First-principles data

1. amorphous SiO2 with a surface OH density of 4.1 nm⁻², band of the antisymmetric C-H stretch of CH3 bonded to N (the 3rd highest in wavenumber of 3 such; 2 modes per cell) at the reacting site after the step O-H* + O-Hf(C5H5)(NMe2)2* → (O)2Hf(C5H5)(NMe2)* + HNMe2 (earlier: HfCp(NMe2)3 binds at O-H and loses NMe2 as HNMe2), A_cell = 1.5 nm²: r2SCAN+rVV10 (remark: such values missed their lab check in r2SCAN+rVV10; one small patch, and a learned potential made the glass; the product may have lower forms) harmonic freq. (intensity-weighted avg.) 3013 cm⁻¹, anharmonicity-corrected wavenumber (Morse model) 2883 cm⁻¹, harmonic freq. (deuterated, H → D) 2228 cm⁻¹
2. Cl in place of one Si atom 2.7 Å below the Si-terminated IrSi(011) surface, axes b < a < c: BEEF-vdW on rescaled rev-vdW-DF2 geometries (remark: the same calculation in rev-vdW-DF2 missed its lab check on pure metals; a whole plane shifted sideways, so it may depend on the slab's size; reference state: a whole plane shifted sideways, so it may depend on the slab's size) segregation energy relative to the equivalent site 4.5 Å below the surface (negative if this site is favored) 0.48 eV
3. a 3-atom Pd cluster on Ru(0001), with a full layer of H in fcc hollows, lowest form found, including any reaction with the surface: RPBE (remark: the same calculation in r2SCAN+rVV10 missed its lab check; it reacts with the surface, and a lower structure may well be missing; this method wrongly makes the bulk metal magnetic) ΔE per atom relative to bulk metal 0.31 eV
4. m-HfO2, N-N pair (N_i–N_i), charge +4, Ci symmetry, local vibrational mode: the 3rd highest of 5, shared by the defect's N and N: RPBE at r2SCAN's lattice (remark: its lab check passed, but had no case like this) harmonic vibrational wavenumber 840 cm⁻¹
5. wurtzite AlN with Ca on 8.33% of the cation sites and Si on 8.33% of the cation sites, (0001) film at -2% biaxial strain, one quasi-random Al40Ca4Si4N48 cell: r2SCAN+rVV10 volume per cation 20.92 Å³, ratio of lattice constants c/a 1.657, average internal structural parameter u 0.3758, mean biaxial stress (tension positive) -8.9 GPa
6. β-Si3N4 (space group P63/m), Zn on Si's site, charge -2, no free-carrier scattering, averaged over directions: r2SCAN + T-matrix and Boltzmann transport (remark: this method missed its lab check on dopants that give free carriers; the defect's scattering is probably a little low; may not be converged in the phonon mesh; this method makes the pure crystal's conductivity far too high; a defect's relative effect may be much too large) number density of defects degrading the 300 K lattice thermal conductivity by 10% 3.1e+18 cm^-3, number density of defects degrading the 300 K lattice thermal conductivity by 50% 4.8e+19 cm^-3
7. gallium zinc oxide (amorphous, 2 Ga per 1 Zn), O atom (bonded to 2 Ga and 1 Zn; 3.90 Å from the defect) at interstitial H (charge -1; as a hydroxyl; nearest metals Zn at 2.4 Å, Zn at 2.5 Å, Zn at 2.6 Å, Zn at 2.8 Å and Ga at 2.8 Å): HSE06 on r2SCAN geometries (remark: such values missed their lab check; a learned potential made the glass; metals trap two of the electrons, and in HSE06 such forms are almost never as stable as charge +1; includes a lasting rearrangement of the glass) ¹⁷O quadrupolar coupling constant C_Q 5.21 MHz
8. amorphous InGaZnO4 (cooled at 3 K/ps), O atom (bonded to 1 In and 2 Ga; 2.98 Å from the defect) at an O vacancy holding one H (charge -1; as H on metal; the missing O was bonded to 2 In, 1 Ga and 1 Zn; nearest metals In at 1.3 Å, In at 2.1 Å, Ga at 2.3 Å, Zn at 2.7 Å and Ga at 3.4 Å): HSE06 on r2SCAN geometries (remark: such values missed their lab check; a learned potential made the glass; metals trap two of the electrons, and in HSE06 such forms are almost never as stable as charge +1) ¹⁷O quadrupolar coupling constant C_Q 4.02 MHz
9. free-standing (001) slab of monoclinic (P21/c) ZrO2 with 7 cation layers, unpassivated: one-shot HSE06 on r2SCAN+rVV10 orbitals and geometries (remark: not checked against measurements; the k-mesh can miss a band edge) average ionization potential of the two surfaces 8.07 eV, electron affinity averaged over both surfaces 2.92 eV, computed E_gap (counting any surface states) 5.2 eV
10. wurtzite Ga0.75Sc0.25N alloyed with Lu at 12.5% of the cation sites, relaxed lattice parameters and positions (zero stress), one Ga30Sc12Lu6N48 SQS, no configurational averaging: PBEsol (remark: the same calculation in r2SCAN+rVV10 missed its lab check) ε_xx^∞ (x ⊥ c) 6.31, ε_∞,∥ 6.58
11. oxygen adatom on a single layer of GaS in vacuum, with no substrate: dielectric-dependent range-separated hybrid r2SCAN (remark: the same atoms are lower as another defect; such values missed their lab check) acceptor level (0/−) above E_v 3.97 eV, acceptor level (0/−) below E_c 0.32 eV, absolute (0/-1) transition level (vacuum level = 0) -3.36 eV
12. 4H-SiC (space group P63mc), P on C's site next to interstitial F, in its lowest form at each charge: DD-r2SCAN (remark: not checked against measurements) relaxation volume of the defect with charge 0 19.8 Å³, dE_f/dε for biaxial strain in the (001) plane, tension positive, q = 0 -514 meV/%, strain sensitivity of the defect formation energy under [100] uniaxial tensile stress, signed minimum over orientations (q = 0) -211 meV/%, rate of change of the formation energy with uniaxial-stress tensile strain along [100], q = 0, highest value over orientations -194 meV/%
13. indium gallium oxide (amorphous, 1 In per 2 Ga), Ga atom (bonded to 4 O; to 5 O without the defect; 2.27 Å from the defect) at an O vacancy (charge 0; the missing O was bonded to 1 In and 3 Ga; nearest metals In at 1.8 Å, Ga at 1.9 Å, Ga at 2.3 Å, Ga at 2.3 Å and Ga at 3.2 Å): r2SCAN (remark: such values missed their lab check; a learned potential made the glass) NQCC C_Q for Ga-71 -17.8 MHz, EFG asymmetry parameter η 0.24
14. Si22C22O33H66 supercell representing low-k OSG (SiCOH) with one terminal methyl per Si, reaction Si-CH3 + HF → Si-F + CH4 of one molecule with one Si-CH3 bond, at one 1.85 Å bond picked for a low product, with the attacked Si bonded to 3 O and 1 C, and the leaving C to 3 H and 1 Si at angles of 110°, 110° and 113° to the bond, at the transition state: r2SCAN+rVV10 (remark: the glass is a bond-switching model) wavenumber of the imaginary mode with the remaining glass immobilised 600 cm⁻¹, Si···C separation of the attacked centre and the leaving atom 2.10 angstrom, Si–F_mol distance at the attacked Si 2.01 angstrom, distance of the transferred hydrogen atom from the molecule's fluorine atom 1.27 angstrom, C···H distance (leaving atom to transferred atom) 1.27 angstrom
15. intermediate complex in the ligand exchange MoOF4 + AlH(CH3)2 → MoH(O)F3 + Al(CH3)2F in the gas phase, singlet, with both the reactant and the product bonds: ωB97X-V Mo–F separation for the bond that undergoes scission in the reaction 2.28 angstrom, MBO of the Mo–F bond that breaks in the reaction 0.23, Al–H separation for the bond that undergoes scission in the reaction 1.97 angstrom, MBO of the Al–H bond that breaks in the reaction 0.19, Mo-H bond distance (bond that forms during the reaction) 1.78 angstrom, MBO(Mo–H) for the bond formed during the reaction 0.73
16. AsH3/C54-TiSi2(001), clean surface, coverage 0.64 per nm², reacted: split into AsH2 (on Si and Ti) and H (on Si and Ti), 1 As-H bond opened: rev-vdW-DF2 (remark: not checked against measurements; the thin slab distorts; the surface is metastable, as it has a lower form; other products may be lower) reactive chemisorption energy, gas-phase reference (negative = exothermic) -1.29 eV
17. an extra Zn atom in amorphous Al2SiO5, charge +1, mean over cells' lowest sites: r2SCAN (remark: a learned potential made the glass) Zn Bader charge 0.82 e, net magnetic moment (spin) 1 μ_B
18. clean RuAl(110) surface, surface Ru atom (bonded to 6 Al and 4 Ru, and to Al of the adsorbate; level with the adsorbate-free surface's top heavy atom) beside intact adsorbed AlMe2(OiPr), adsorbed at a surface density of 1.00 × 10¹⁴ per cm²: PBEsol ΔSCF on r2SCAN+rVV10 geometries (remark: its lab check passed, but had no case like this; its calibration, in a metal, may not carry over; at best metastable, as a reacted form is lower) ruthenium 3d5/2 electron binding energy below the Fermi level after calibration against a single experimental peak 278.54 eV
19. clean NiAl(110) surface, surface Ni atom (bonded to 6 Al and 4 Ni, and to Al of the adsorbate; 0.2 Å below the adsorbate-free surface's top heavy atom; one of 2 alike) beside intact adsorbed AlMe3, adsorbed at a surface density of 1.08 × 10¹⁴ per cm²: r2SCAN ΔSCF on r2SCAN+rVV10 geometries (remark: its lab check passed, but had no case like this) nickel 2p3/2 electron binding energy below the Fermi level after calibration against a single experimental peak 852.58 eV, E_B(Ni 2p3/2) − E_B(substrate Ni 2p3/2) -0.29 eV, Ni 2p3/2 core-level shift excluding final-state screening, relative to the same line of the substrate -0.28 eV, ΔBE_final(Ni 2p3/2) vs. substrate peak -0.01 eV
20. Ti(CH3)(NH)Cl3 adsorbed on N/Ti-terminated TiN(100): optB88-vdW//rev-vdW-DF2 (remark: the same calculation in rev-vdW-DF2 missed its lab check) formation energy referenced to solid Ti and gas-phase CH4, HCl, NH3 and H2 -6.77 eV
21. indium gallium oxide (amorphous, 2 In per 1 Ga), O atom (bonded to 1 In and 2 Ga at 1.84 to 2.10 Å), pristine, quenched model 1: r2SCAN with semicore states (remark: such values missed their lab check; a learned potential made the glass) ¹⁷O quadrupolar coupling constant C_Q 4.34 MHz
22. ligand redistribution GeCl4(g) + SiH2Cl2(g) → GeHCl3(g) + SiHCl3(g): ωB97X-D3(BJ) distance between the newly bonded Si and Cl atoms in the second product 2.03 angstrom, Mayer bond order of the second product's new silicon–chlorine bond 1.22, q_Hirshfeld(Si) in product 2 0.35 e
23. Cu(111) with 1.1 H per nm² on its terrace, etch step *Cu + *H → CuH(g) (the Cu is an adatom, and takes H from the terrace), 0.88 nm² cell: transition-state theory on RPBE//r2SCAN+rVV10 (remark: not checked against measurements; a higher saddle may lie on the way; the products lie above the transition state) log10(k/s⁻¹) for barrier crossing at 25 °C 8.8, log10(k/s⁻¹) for barrier crossing at 250 °C 10.3, log10(k/s⁻¹) for barrier crossing at 600 °C 11.1
24. free-standing (011) slab of monoclinic (P21/c) Hf0.5Zr0.5O2 with 8 cation layers, alternating planes of hafnium and zirconium, uptake of 5 H2O per 38 Å² cell on each face: r2SCAN on r2SCAN+rVV10 geometries (remark: not checked against measurements; some molecules are loosely bound and turn easily; sensitive to the arrangement of H) magnitude of the vacuum potential step across the slab 0.01 eV